| formula | symmetry | functional | formation enthalpy [eV/atom] | lab value |
|---|---|---|---|---|
| LaAu3Si2 | C2/m, #12 | r2SCAN meta-GGA | -0.6 | - |
| Y2FeAl3 | R-3m, #166 | r2SCAN meta-GGA | -0.4 | - |
| CaInBr3 | Cmcm, #63 | r2SCAN meta-GGA | -1.7 | - |
| Ag6MnTaSe8 | F-43m, #216 | r2SCAN meta-GGA | -0.3 | - |
| titanium oxide sulfate | Pnma, #62 | r2SCAN meta-GGA | -2.2 | TiO(SO4) (phase not stated): formation enthalpy = -1637 kJ/mol (298 K) |
| Y3Pd2In3 | P-62m, #189 | r2SCAN meta-GGA | -0.8 | - |
| Hf2SnN MAX phase | P63/mmc, #194 | DFT-LDA | -1.3 | - |
| HoFeCo | Imma, #74 | r²SCAN+rVV10 | -0.1 | - |
| Mo4Ni3 | P6/mmm, #191 | r2SCAN meta-GGA | 0.0 | - |
| CoRu3 | P-6m2, #187 | r2SCAN meta-GGA | 0.1 | - |
| BaBi2Nb2O9 | Fmm2 | HSE06 hybrid DFT | -2.3 | - |
| silver bismuth ditelluride | R-3m, #166 | r²SCAN+rVV10 | -0.2 | - |
| Li5F2 | R-3m, #166 | r²SCAN+rVV10 | -1.8 | - |
| Na4As3 | Cmcm, #63 | r²SCAN+rVV10 | -0.5 | - |
| BaGa2SiSe6 | P1, #1 | r2SCAN meta-GGA | -1.1 | - |
| CaAl2Si6O16 | P1, #1 | r2SCAN meta-GGA | -3.1 | CaAl2Si6O16 (phase not stated): formation enthalpy = -1828 kcal/mol (298 K) |
| Pr3SnTe2 | C2/c | r²SCAN+rVV10 | -1.5 | - |
| Nb6Si5 | Ibam, #72 | r2SCAN meta-GGA | -0.6 | - |
| BiMnO3 | C2/c | r²SCAN+U | -1.7 | - |
| CsK(BH4)2 | R-3m | r2SCAN meta-GGA | -0.5 | - |
| scandium monosilicide | Pnma, #62 | r2SCAN meta-GGA | -0.9 | - |
| Cd4BeTe5 | I-4, #82 | HSEsol | -0.5 | - |
| SrPdP | P63/mmc, #194 | r2SCAN meta-GGA | -1.1 | - |
| HfCuAu | P4/nmm | r2SCAN meta-GGA | -0.3 | - |
| geikielite (magnesium titanium trioxide) | R-3, #148 | r²SCANh | -3.3 | formation enthalpy = -1571.8 kJ/mol (298 K) |
| Sc2Ni3 | Cmce, #64 | r2SCAN meta-GGA | -0.4 | - |
| K2PtCl6-type potassium hexahydridosilicate | - | r²SCAN+rVV10 | -0.3 | - |
| SrIn2Se4 | Fddd, #70 | HSEsol | -1.2 | - |
| Ca2NdTaO6 | Pc, #7 | HSE06 hybrid DFT | -3.2 | - |
| ZnBeTe2 | I-42d, #122 | r2SCAN meta-GGA | -0.5 | - |
| CuGePS | Pca21, #29 | r²SCAN+rVV10 | -0.3 | - |
| YPt4Ga6 | P-6m2, #187 | r2SCAN meta-GGA | -0.8 | - |